First-principles data

Compound & System & Functional & Remark & Peak cross-section of the O K-edge absorption (1st of 3 peaks) [Mb] & Peak cross-section of the O K-edge absorption (2nd of 3 peaks) [Mb] & Peak cross-section of the O K-edge absorption (3rd of 3 peaks) [Mb] \\
\hline
amorphous InGaZnO4 generated with a cooling rate of 3 K/ps & O atom (neighbours Ga at 1.86 Å (which has 4 O), Ga at 1.91 Å (5 O), Zn at 2.00 Å (4 O)), defect-free quenched configuration #3, spectral broadening 1 eV, measured ZnO peak used as the energy calibration standard & r²SCAN with half a core hole & not checked against measurements; a learned potential made the glass & 1.53 & 0.75 & 0.84 \\